First-principles data

We ran RPBE on Mg2Hg3Te5 (Imm2) and found that its heat of formation is -0.56 eV/atom.